{"formula": "Ba3Nb4O12", "sg": "Im-3m", "xc": "HSE06", "largest local moment [Bohr magnetons]": 0.08, "net magnetization [T]": 0.03}
{"formula": "HfSiO4", "sg": "I41/amd", "case": "(310) surface", "xc": "r2SCAN", "surface energy per unit area [J m-2]": 1.40}